First-principles data

At the RPBE//rev-vdW-DF2 level, SiH₃ adsorbed on a (0001) ruthenium surface already carrying 2.5 acetylacetonate groups per square nanometer (1.59 nm² cell, acac: acetylacetonate) (remark: the same calculation in rev-vdW-DF2 missed its lab check on clean surfaces) shows an E_form using SiH₄ gas and H₂ gas as references of -1.36 eV.